Simulation summary

## added oxygen atom in amorphous Ta₇₅Si₂₅, one supercell, highest-energy transition state of the easiest percolating path, with Ta atoms at 1.95, 2.00 and 2.07 Å, ZPE not included
PBEsol on rescaled r²SCAN geometries results
remark: not checked against measurements; the glass itself settled at a site, which makes this unsure; for H in metallic glasses such barriers are mostly above the measured ones; a learned potential made the glass
activation energy of diffusion: 1.96 eV

## added fluorine atom in amorphous Ta₂N, ensemble average over cells, no zero-point contribution
RPBE on rescaled r²SCAN geometries results
remark: not checked against measurements; a cell of the glass isn't fully settled; a most stable site has a host atom moved to another place, and a lower one may have been missed; for H in metallic glasses such barriers are mostly above the measured ones; a learned potential made the glass
activation energy of diffusion: 2.70 eV

## added oxygen atom in amorphous W₄N, ensemble average over cells, no zero-point contribution
r²SCAN results
remark: not checked against measurements; the glass itself settled at a site, which makes this unsure; a most stable site has a host atom moved to another place, and a lower one may have been missed; for H in metallic glasses such barriers are mostly above the measured ones; a learned potential made the glass
activation energy of diffusion: 2.18 eV

## an extra O atom in amorphous Ir45Ta55, mean over cells, without zero-point energy
PBEsol on rescaled r²SCAN geometries results
remark: not checked against measurements; a site's energy may be too low, if the glass itself settled; for H in metallic glasses such barriers are mostly above the measured ones; a learned potential made the glass
activation energy of diffusion: 2.00 eV

## an extra Cl atom in amorphous Ti37Al27C36, in one cell, at the highest saddle of the easiest endless path, with nearby atoms Al 2.22, Al 2.26, Ti 2.35, Al 2.54 Å away, without zero-point energy
PBEsol on rescaled r²SCAN geometries results
remark: not checked against measurements; a site's energy may be too low, if the glass itself settled; a most stable site has a host atom moved to another place, and a lower one may have been missed; for H in metallic glasses such barriers are mostly above the measured ones; a learned potential made the glass
activation energy of diffusion: 2.28 eV

## added chlorine atom in amorphous Ti₄₂Si₈N₅₀, in one cell, at the highest saddle of the easiest endless path, with nearby atoms Ti 2.24, Ti 2.37, Si 2.44, Ti 2.47, N 2.57 Å away, without zero-point energy
RPBE on rescaled r²SCAN geometries results
remark: not checked against measurements; a most stable site has a host atom moved to another place, and a lower one may have been missed; for H in metallic glasses such barriers are mostly above the measured ones; a learned potential made the glass
activation energy of diffusion: 3.04 eV

## added fluorine atom in amorphous MoN, in one cell, at the highest saddle of the easiest endless path, with nearby atoms Mo 2.06, Mo 2.07, Mo 2.14, N 2.21, N 2.23, N 2.33, Mo 2.51 Å away, without zero-point energy
RPBE on rescaled r²SCAN geometries results
remark: not checked against measurements; a most stable site has a host atom moved to another place, and a lower one may have been missed; for H in metallic glasses such barriers are mostly above the measured ones; a learned potential made the glass
activation energy of diffusion: 3.14 eV

## added oxygen atom in amorphous WSi₂, in one cell, at the highest saddle of the easiest endless path, with nearby atoms Si 1.71, Si 1.77, Si 1.96, W 2.58 Å away, without zero-point energy
r²SCAN results
remark: not checked against measurements; the glass itself settled at a site, which makes this unsure; for H in metallic glasses such barriers are mostly above the measured ones; a learned potential made the glass
activation energy of diffusion: 2.15 eV

## added fluorine atom in amorphous Ti₃₅Al₁₅N₅₀, ensemble average over cells, no zero-point contribution
RPBE on rescaled r²SCAN geometries results
remark: not checked against measurements; the glass itself settled at a saddle, which makes this unsure; a most stable site has a host atom moved to another place, and a lower one may have been missed; for H in metallic glasses such barriers are mostly above the measured ones; a learned potential made the glass
activation energy of diffusion: 2.59 eV

## added carbon atom in amorphous TaN, ensemble average over cells, no zero-point contribution
r²SCAN results
remark: not checked against measurements; a most stable site has a host atom moved to another place, and a lower one may have been missed; leaves out a cell with no converged saddle; for H in metallic glasses such barriers are mostly above the measured ones; a learned potential made the glass
activation energy of diffusion: 3.83 eV

## added carbon atom in amorphous Ta₃₆Si₁₄N₅₀, in one cell, at the highest saddle of the easiest endless path, with nearby atoms N 1.42, Si 1.83, Ta 2.10, Ta 2.11, Ta 2.26 Å away, without zero-point energy
PBEsol on rescaled r²SCAN geometries results
remark: not checked against measurements; the glass itself settled at a site, which makes this unsure; for H in metallic glasses such barriers are mostly above the measured ones; a learned potential made the glass
activation energy of diffusion: 2.69 eV

## added oxygen atom in amorphous MoN, ensemble average over cells, no zero-point contribution
RPBE on rescaled r²SCAN geometries results
remark: not checked against measurements; a most stable site has a host atom moved to another place, and a lower one may have been missed; an unconverged hop may be higher; leaves out a cell with no converged saddle; for H in metallic glasses such barriers are mostly above the measured ones; a learned potential made the glass
activation energy of diffusion: 2.17 eV

## an extra Cl atom in amorphous MoN, mean over cells, without zero-point energy
RPBE on rescaled r²SCAN geometries results
remark: not checked against measurements; a site's energy may be too low, if the glass itself settled; a most stable site has a host atom moved to another place, and a lower one may have been missed; the glass itself settled at a site, which makes this unsure; leaves out a cell with no converged saddle; for H in metallic glasses such barriers are mostly above the measured ones; a learned potential made the glass
activation energy of diffusion: 4.12 eV

## added oxygen atom in amorphous TiSi, in one cell, at the highest saddle of the easiest endless path, with nearby atoms Si 1.70, Ti 2.05, Ti 2.21, Ti 2.44 Å away, without zero-point energy
r²SCAN results
remark: not checked against measurements; a most stable site has a host atom moved to another place, and a lower one may have been missed; for H in metallic glasses such barriers are mostly above the measured ones; a learned potential made the glass
activation energy of diffusion: 2.17 eV

## added chlorine atom in amorphous Ru₅₀Ta₅₀, in one cell, at the highest saddle of the easiest endless path, with nearby atoms Ru 2.24, Ta 2.32, Ta 2.36, Ta 2.37, Ru 2.68, Ta 2.92 Å away, without zero-point energy
RPBE on rescaled r²SCAN geometries results
remark: not checked against measurements; a site's energy may be too low, if the glass itself settled; an unconverged hop may be higher; for H in metallic glasses such barriers are mostly above the measured ones; a learned potential made the glass
activation energy of diffusion: 2.00 eV

## added chlorine atom in amorphous Ta₃₆Si₁₄N₅₀, in one cell, at the highest saddle of the easiest endless path, with nearby atoms Ta 2.25, N 2.30, Ta 2.31, Ta 2.45, N 2.53, Ta 2.79 Å away, without zero-point energy
r²SCAN results
remark: not checked against measurements; a most stable site has a host atom moved to another place, and a lower one may have been missed; for H in metallic glasses such barriers are mostly above the measured ones; a learned potential made the glass
activation energy of diffusion: 4.51 eV

## an extra N atom in amorphous MoN, in one cell, at the highest saddle of the easiest endless path, with nearby atoms Mo 1.86, Mo 2.03, Mo 2.26 Å away, without zero-point energy
RPBE on rescaled r²SCAN geometries results
remark: not checked against measurements; the glass itself settled at a saddle, which makes this unsure; a most stable site has a host atom moved to another place, and a lower one may have been missed; one hop may have a higher saddle; the chain of hops may not join up in DFT; exchange with the host's own atoms wasn't searched, and may be easier; for H in metallic glasses such barriers are mostly above the measured ones; a learned potential made the glass
activation energy of diffusion: 2.30 eV

## an extra H atom in amorphous Ni50Zr50, in one cell, at the highest saddle of the easiest endless path, with nearby atoms Ni 1.65, Zr 2.06, Zr 2.08, Zr 2.14 Å away, without zero-point energy
r²SCAN results
remark: this method missed its lab check on diffusion barriers; the glass itself settled at a site, which makes this unsure; for H in metallic glasses such barriers are mostly above the measured ones; a learned potential made the glass
activation energy of diffusion: 0.69 eV

## added fluorine atom in amorphous Mo₂C, in one cell, at the highest saddle of the easiest endless path, with nearby atoms Mo 2.04, Mo 2.12, Mo 2.28, C 2.30, Mo 2.50, Mo 2.58 Å away, without zero-point energy
PBEsol on rescaled r²SCAN geometries results
remark: not checked against measurements; a site's energy may be too low, if the glass itself settled; a most stable site has a host atom moved to another place, and a lower one may have been missed; for H in metallic glasses such barriers are mostly above the measured ones; a learned potential made the glass
activation energy of diffusion: 2.27 eV

## added fluorine atom in amorphous Ti₄₂Si₈N₅₀, ensemble average over cells, no zero-point contribution
RPBE on rescaled r²SCAN geometries results
remark: not checked against measurements; a most stable site has a host atom moved to another place, and a lower one may have been missed; for H in metallic glasses such barriers are mostly above the measured ones; a learned potential made the glass
activation energy of diffusion: 2.50 eV

## added fluorine atom in amorphous Ta₄N₅, in one cell, at the highest saddle of the easiest endless path, with nearby atoms Ta 2.18, Ta 2.21, N 2.29, N 2.42, N 2.43 Å away, without zero-point energy
r²SCAN results
remark: not checked against measurements; a most stable site has a host atom moved to another place, and a lower one may have been missed; for H in metallic glasses such barriers are mostly above the measured ones; a learned potential made the glass
activation energy of diffusion: 3.52 eV

## an extra O atom in amorphous Ta50Si20N30, in one cell, at the highest saddle of the easiest endless path, with nearby atoms Ta 2.02, Ta 2.17, Ta 2.27 Å away, without zero-point energy
PBEsol on rescaled r²SCAN geometries results
remark: not checked against measurements; the glass itself settled at a site, which makes this unsure; for H in metallic glasses such barriers are mostly above the measured ones; a learned potential made the glass
activation energy of diffusion: 1.86 eV

## added nitrogen atom in amorphous Ti₄₂Si₈N₅₀, ensemble average over cells, no zero-point contribution
r²SCAN results
remark: not checked against measurements; the glass itself settled at a site, which makes this unsure; a most stable site has a host atom moved to another place, and a lower one may have been missed; exchange with the host's own atoms wasn't searched, and may be easier; for H in metallic glasses such barriers are mostly above the measured ones; a learned potential made the glass
activation energy of diffusion: 3.35 eV

## an extra Cl atom in amorphous Ta2N, in one cell, at the highest saddle of the easiest endless path, with nearby atoms Ta 2.34, Ta 2.38, Ta 2.46, Ta 2.48, Ta 2.57, N 2.68, Ta 2.77, Ta 2.89 Å away, without zero-point energy
PBEsol on rescaled r²SCAN geometries results
remark: not checked against measurements; a most stable site has a host atom moved to another place, and a lower one may have been missed; for H in metallic glasses such barriers are mostly above the measured ones; a learned potential made the glass
activation energy of diffusion: 3.35 eV